{"formula": "CaGe₂O₅", "sg": "Pbam", "case": "K_Ca, 1 in 4", "xc": "N12", "calculated gap between filled and empty levels [eV]": 0.608}
{"formula": "LaPdCuZn", "sg": "R3m", "xc": "r2SCAN", "density of states within about 0.4 eV of the Fermi level [states/eV per atom]": 0.573}
{"formula": "ordered FrBr₀.₄I₀.₆", "sg": "C2/m", "xc": "PET-MAD-S 1.6 (machine-learned potential)", "shear modulus (Hill average) [GPa]": 4.73, "Young's modulus (Hill average) [GPa]": 12.03, "Poisson's ratio (Hill average)": 0.272, "longitudinal speed of sound in a polycrystal [km/s]": 1.765, "transverse speed of sound in a polycrystal [km/s]": 0.988, "elastic Debye temperature [K]": 85.19}
{"formula": "Nb₃Mo", "sg": "P4/mmm", "xc": "r2SCAN", "density of states within about 0.4 eV of the Fermi level [states/eV per atom]": 1.102}
{"formula": "CaCuSn", "sg": "P31m", "case": "Caᵢ⁰, 27-atom cell, from the pure elements", "xc": "PET-OMAD-S (machine-learned potential)", "remark": "doubtful: the cell, or its vacuum, may be too small for this result", "formation energy [eV]": 2.28}
{"formula": "Ba₃Sn₂O₇", "sg": "Cmmm", "case": "S_O (site 4 of 4), 1 in 14", "xc": "r2SCAN", "remark": "doubtful", "lattice constant b [Å]": 23.95, "mean distance from the doped site to its nearest neighbour [Å]": 2.912, "change in volume per atom [%]": 8.528}
{"formula": "Co₃Pd₂Ni₃", "sg": "R3m", "case": "(11-20) face, 5.1 Å film", "xc": "PET-OMat-S (machine-learned potential)", "surface energy [J/m2]": 1.94}
{"formula": "RhIn₂", "sg": "Fm-3m", "case": "(1 1 1) face, 7.2 Å film", "xc": "r2SCAN", "mean distance to the nearest neighbour [Å]": 2.700, "distance between the film's outermost nuclei [Å]": 5.301, "shortest distance between two atoms [Å]": 2.695}
{"formula": "Ba₂PrSbO₆", "sg": "R-3", "case": "Ba_Pr⁰, 40-atom cell", "xc": "r2SCAN", "net spin moment of the cell [μB]": 5, "largest spin moment on one atom [μB]": 1.595}
{"formula": "CuAlSeTe", "sg": "Cc", "case": "(0 1 0) face, 4.1 Å film", "xc": "HISS", "calculated band gap [eV]": 3.67}
{"formula": "MgCu₂V₂O₈", "sg": "C2/m", "xc": "HSE03", "remark": "not the ground state", "largest spin moment on one atom [μB]": 0.724}
{"formula": "ordered Pd₄Te₀.₅Se₀.₅", "sg": "C2", "xc": "PBEsol", "volume [Å³/atom]": 15.6}